Computed values

Within r²SCAN+D4, the tantalum niobium telluride Ta2Nb11Te26 [C2/c, No. 15] is found to have a heat of formation of -0.5 eV per atom.
Within r2SCAN, Sr3AsN [Pnma, No. 62] is found to have a heat of formation of -1.1 eV per atom.
Within r²SCAN+rVV10, the Na-Sr-Ni-Cd compound NaSr4Ni6Cd [P-3m1, No. 164] is found to have a heat of formation of 0.0 eV per atom.
the manganese scandium zirconium nitride MnSc3Zr4N8 [C222, No. 21] was studied in r2SCAN, where its heat of formation equals -1.9 eV per atom.
the indium zirconium nitride In6Zr9N13 [P-3m1, No. 164] was studied in r2SCAN, where its heat of formation equals -1.3 eV per atom.
Within r2SCAN, the Dy-Ru-Ga compound Dy3RuGa3 [C2/m, No. 12] is found to have a heat of formation of -0.7 eV per atom.
CsV3O6 [P21/m] was studied in r2SCAN, where its heat of formation equals -2.5 eV per atom.
the ruthenium silicide Ru5Si3 [Pbam, No. 55] was studied in r2SCAN, where its heat of formation equals -0.5 eV per atom.
Within r2SCAN, the gallium tantalum oxide GaTaO4 [Pbcn, No. 60] is found to have a heat of formation of -2.7 eV per atom.
the cesium silver niobium sulfide Cs2AgNbS4 [Fddd, No. 70] was studied in r²SCAN+rVV10, where its heat of formation equals -1.2 eV per atom.
the Y-Zr-Ni compound YZrNi2 [Amm2, No. 38] was studied in r2SCAN, where its heat of formation equals -0.4 eV per atom.
Within r2SCAN, the yttrium gallium oxide Y4Ga2O9 [P21/c, No. 14] is found to have a heat of formation of -3.3 eV per atom.
TaNiAl [Cmcm] was studied in r2SCAN, where its heat of formation equals -0.5 eV per atom.
Within r2SCAN, Co25Al4 [I-43m] is found to have a heat of formation of -0.1 eV per atom.
Co47BeSi23B [Pm, No. 6] was studied in r2SCAN, where its heat of formation equals -0.3 eV per atom.
Within r2SCAN, Ti5C4N [R-3m, No. 166] is found to have a heat of formation of -1.2 eV per atom.